## TiAl₂ [Cmmm], Al_Ti–V_Ti defect complex, with lattice parameters ordered a < b
r2SCAN meta-GGA results
remark: not checked against measurements; uses lower magnetic states in which it wasn't relaxed
binding energy of the complex (positive = bound) for Ti vacancy and Al on Ti's site: 0.14 eV

## ruthenium monosilicide [Pm-3m], Ru_Si–V_Si defect complex
GGA-PBEsol results
remark: not checked against measurements
binding energy of the complex (positive = bound) for Si vacancy and Ru on Si's site: 0.04 eV

## Sb on In's site beside a vacancy of Se in free-standing monolayer InSe
rev-vdW-DF2 results
remark: not checked against measurements
binding energy of the complex (positive = bound) for neutral defects: 0.88 eV

## Al6Re [Cmcm], Al-Re divacancy
r2SCAN meta-GGA results
remark: not checked against measurements; may depend on the cell's size; uses lower magnetic states in which it wasn't relaxed
binding energy of the complex (positive = bound) for Al vacancy and Re vacancy: 0.50 eV